Calculated properties

Compound, Symmetry, Method, Result
Pt2Co7La3, R-3m, r²SCAN, ρλ along the worst axis 168 ×10⁻¹⁶ Ω m²; degree of transport spin polarisation 3 %
Sr3PaTi2O9, P-3m1, r²SCAN, nearest-neighbour bond length d(Ti–O) 1.98 angstrom; nearest-neighbour bond length d(Pa–O) 2.15 angstrom; nearest-neighbour bond length d(Sr–O) 2.68 angstrom
BePt4Pa2Si3, P-4m2, r²SCAN, "protactinium 6d occupation number per atom 3.1; protactinium 6d band centre (filled states only, Fermi level at zero) -3.31 eV; protactinium 5f occupation number per atom 1.6; protactinium 5f band centre (filled states only, Fermi level at zero) -1.37 eV; platinum 5d occupation number per atom 8.8; platinum 5d band centre (filled states only, Fermi level at zero) -4.58 eV"
Ta4Nb3Zn, P4/mmm, r²SCAN, DOS(EF) 1.12 per eV per atom